We ran DFT-HSE06 on an interstitial Pt atom (Pt_i) in luzonite Ga3AlAs4 (an ordered alloy) and found that its r_min(Pt–As), charge state q = +1 is 2.47 angstrom.